* the reaction CH3CH2I* → CH2CH2I* + H* on Ru(0001) precovered with 3.1 Me-amd per nm², 1.59 nm² cell, Me-amd: N,N'-dimethylacetamidinate: optB88-vdW//rev-vdW-DF2 (remark: the same calculation in rev-vdW-DF2 missed its lab check on clean surfaces' barriers; only an estimate, as no saddle converged; a reactant or product has no intact minimum; further bonds break past the saddle) ETS − EIS, with the adsorbed reactant as initial state 0.89 eV
* α-quartz SiO2(0001) with 9.7 geminal silanols per nm², recoil ejection of Si(OH)2 from the surface, kick along the outward normal to the group Si(OH)2 as a whole, which has 2 Si-O bonds to the surface and whose Si lies 1.00 Å below the highest atom, 1.44 nm² cell at 0 K, one trajectory after a recoil of 17.04 eV, the departing fragment being the kicked atoms with any ligands that hung on them, less any that have broken away: r²SCAN molecular dynamics (remark: may be off, as the trajectory didn't conserve energy well) m_sph of the departing fragment at t = 183.05 fs 0.00 μ_B, m_sph of the departing fragment at t = 254.7 fs 0.00 μ_B, m_sph of the departing fragment at t = 310.47 fs 0.00 μ_B
* Si-doped GaSb (F-43m, 6.25% of Ga sites substituted, 1.1×10²¹ cm⁻³), periodic array of neutral dopants, at the undoped r2SCAN+rVV10 lattice, no spin-orbit coupling: HSE06 on r²SCAN geometries (remark: this method missed its lab check; the sampled k-points may miss some valleys) optical bandgap increase of the undoped host with as many excess electrons in a homogeneous neutralizing background 0.650 eV, optical effective mass of the undoped host with the same number of electrons added in a jellium background 0.201 mₑ, unscreened plasma energy ħω_p of the undoped host at the same electron density in jellium 2.75 eV
* gaseous VBr4, name: vanadium tetrabromide: binary-encounter-Bethe (BEB) theory on G0W0 levels//ωB97X-D3(BJ) (remark: not checked against measurements) maximum total electron-impact ionization cross section 20.1 Å², position of the maximum in the electron ionisation cross-section 64 eV
* TiC (titanium(IV) carbide) (space group Fm-3m), argon in an interstitial position (Ar_i), most stable site, Ar taken from Ar gas: r²SCAN+rVV10 on rescaled r²SCAN geometries (remark: not checked against measurements; the lowest interstitial has a host atom off its site, which may take a high barrier to reach) energy of solution ΔE_sol (ZPE not included) 9.32 eV, solution energy including r2SCAN zero-point energy 9.38 eV
* Nb on Hf's site in amorphous Hf41Si11N48, mean over sites: RPBE on r²SCAN geometries (remark: not checked against measurements; a learned potential made the glass) substitution energy with bulk Nb and bulk Hf as reference states 1.28 eV
* BP atop S-W-Se (bottom to top) WSSe, AbA Ca stacking, sites lettered from the bottom, anions in capitals, strained to a common lattice: optB86b-vdW (remark: not checked against measurements) valence band maximum with respect to the top-surface vacuum level -5.046 eV, vacuum-aligned CBM (top-side vacuum reference) -4.354 eV
* gaseous MoCp2Me, name: bis(cyclopentadienyl)(methyl)molybdenum: binary-encounter-Bethe (BEB) theory on G0W0 levels//ωB97X-D3(BJ) (remark: not checked against measurements) total ionization cross section at an incident electron energy of 8 eV 0.954 Å², total ionization cross section at an incident electron energy of 10 eV 2.53 Å², total ionization cross section at an incident electron energy of 12 eV 4.86 Å², total ionization cross section at an incident electron energy of 15 eV 9.19 Å², total ionization cross section at an incident electron energy of 20 eV 16.7 Å², total ionization cross section at an incident electron energy of 30 eV 27.0 Å²